Formula  Symmetry  System  Functional  Remark  Result
In5AlPSb5  P1  neutral Sb vacancy (V_Sb) (site 2 of 5), 36-atom simulation cell  hybrid DFT (HSE06)  -  computed energy gap between occupied and unoccupied states 0.000 eV
chalcopyrite CdSnAs2  I-42d  Sb substituting for Sn (Sb_Sn), 1-in-8 replacement  hybrid DFT (HSE06)  -  computed energy gap between occupied and unoccupied states 0.000 eV
BiIn2SbTe6  Cm  -  rVV10  doubtful: the k-points may have missed a band edge, or a crossing of bands  computed energy gap between occupied and unoccupied states 0.022 eV
CsGdTe4  P4/nbm  neutral native Gd interstitial (Gd_i), 24-atom simulation cell  DFT (r2SCAN)  doubtful  computed energy gap between occupied and unoccupied states 0.000 eV
CsHgAlF6  P312  neutral H in an interstitial position (H_i), 27-atom simulation cell  DD-RSH-CAM  -  computed energy gap between occupied and unoccupied states 4.270 eV; total spin moment m_s of the cell 1 μB; maximum local spin moment 0.558 μB
In4Ga3Sb7  Imm2  neutral Ga vacancy (site 2 of 3), 28-atom cell  optPBE-vdW  -  computed energy gap between occupied and unoccupied states 0.000 eV
CoB2SnO6  R-3  F substituting for O (F_O), 1-in-18 replacement  r2SCAN0  -  computed energy gap between occupied and unoccupied states 1.694 eV; total spin moment m_s of the cell 8 μB; maximum local spin moment 2.766 μB
W3MoS3Te5  P1  P substituting for S (P_S) (site 3 of 3), 1-in-6 replacement  hybrid DFT (HSE06)  -  computed energy gap between occupied and unoccupied states 0.000 eV
MnCrF5  C2/c  Ga substituting for Mn (Ga_Mn), 1-in-4 replacement  hybrid DFT (HSE06)  -  computed energy gap between occupied and unoccupied states 1.570 eV; total spin moment m_s of the cell 28 μB; maximum local spin moment 4.392 μB
Ag3AsS4  Pmn21  -  hybrid DFT (HSE06)  -  computed energy gap between occupied and unoccupied states 1.651 eV
Sn5Ge10Si  P3m1  neutral Sn vacancy (V_Sn) (site 4 of 5), 48-atom simulation cell  hybrid DFT (HSE06)  -  computed energy gap between occupied and unoccupied states 0.000 eV
CdHgC4N4S4  I-4  P substituting for S (P_S), 8.33% P doping  DD-RSH-CAM  -  computed energy gap between occupied and unoccupied states 3.263 eV; total spin moment m_s of the cell 1 μB; maximum local spin moment 0.376 μB